First-principles data

* magnesium selenide (MgSe) (space group P4_2/mnm, No. 136), substitutional phosphorus on the selenium site (PSe), 1 in 16: HISS calculated gap between the highest occupied and lowest unoccupied levels 2.034 eV, total magnetic moment per cell 1 μ_B, maximum atom-resolved spin moment 0.507 μ_B